| Compound | Case | Theory | Remark | Minimum energy thermochemically required for the reaction at 0 K [eV] |
|---|---|---|---|---|
| the gas-phase dissociative ionization e⁻ + B(allyl)Cl2 → B(allyl)Cl⁺ + Cl + 2 e⁻ | - | PBE0-D3(BJ)//ωB97X-D3(BJ) | not checked against measurements | 11.65 |
| dissociative ionization of gaseous BeF2 into BeF + F⁺ + 2 e⁻ by electron impact | - | ωB97M-V//ωB97X-D3(BJ) | not checked against measurements | 24.63 |
| the gas-phase dissociative ionization e⁻ + HfCp2(NH2) → HfCp(NH2) + Cp⁺ + 2 e⁻ | - | ωB97M-V//ωB97X-D3(BJ) | not checked against measurements; spin-contaminated | 12.94 |
| gas-phase dissociative electron attachment e⁻ + Hmmp → CH3OCHC(CH3)2OH⁻ + H | parent molecule: 1-methoxy-2-methyl-2-propanol | r2SCAN-D4//ωB97X-D3(BJ) | not checked against measurements | 3.65 |
| dissociative ionization of gaseous HCN into CH + N⁺ + 2 e⁻ by electron impact | parent molecule: hydrogen cyanide | B2GP-PLYP-D3(BJ)//ωB97X-D3(BJ) | this method's mean absolute error is over its lab check's limit | 24.11 |
| gas-phase dissociative ionization e⁻ + ZrF4(thf) → ZrF4⁺ + THF + 2 e⁻ | thf: tetrahydrofuran | B2GP-PLYP-D3(BJ)//ωB97X-D3(BJ) | not checked against measurements | 15.10 |
| GaH2⁻ + H2O⁺ ion-pair channel of gas-phase GaH2(OH2) under electron impact | - | PBE0-D3(BJ)//ωB97X-D3(BJ) | not checked against measurements | 11.66 |
| the gas-phase dissociative electron attachment e⁻ + SOCl → SO⁻ + Cl | - | CCSD(T)//ωB97X-D3(BJ) | not checked against measurements | 1.17 |